{"compound": "Ti at the Σ17 (410)[001] symmetric tilt grain boundary in fcc Cu", "system": "one solute atom per 0.79 nm²", "method": "DFT (r2SCAN)", "remark": "this method missed its lab check", "minimum segregation energy over all sites, relative to a substitutional site in bulk Cu (negative if bound) [eV]": -0.84}